Simulation summary

Crystal & Space group & Theory & Result \\
\hline
B$_{3}$O$_{6}$Sm & C2/c, no. 15 & r2SCAN shifted to the HSE06 gap & refractive index at long wavelengths 1.73; electronic permittivity 3.01; refractive index at 589 nm 1.75; birefringence at long wavelengths 0.072; birefringence at 589 nm 0.075; Abbe number 71 \\
Cu$_{4}$Sn$_{4}$Sr$_{3}$ & I$\bar{4}$3m, no. 217 & r2SCAN meta-GGA & field gradient Vzz (Sr) -7.10 ×10²¹ V/m²; field gradient's asymmetry (Sr) 0.00; quadrupole coupling size (Sr) 52.3 MHz; highest NQR line (Sr) 8.72 MHz; field gradient Vzz (Cu) -0.09 ×10²¹ V/m²; field gradient's asymmetry (Cu) 0.00 \\